First-principles data

[PBE+D3] tetragonal rutile tin dioxide, (001) plane strained biaxially by +2%: elastic strain energy = 7.794 meV/atom, average in-plane normal stress (+ tensile, − compressive) = 4.752 GPa
[DFT-r2SCAN] trigonal AlGa₂Sb₃ (space group P3m1, No. 156): theoretical E_g = 0.6 eV
[GFN1-xTB (tight binding)] SnSi7C8 (space group Cm), +1% biaxial strain in the (001) plane, other dimensions held: theoretical E_g = 1.9 eV
[DFT-r2SCAN] trigonal Nb₃Ta₂Ti₃C₄ (space group P3m1, No. 156), (0001) plane strained biaxially by +1.2%: relative change in the (0001) interplanar spacing = -0.532 %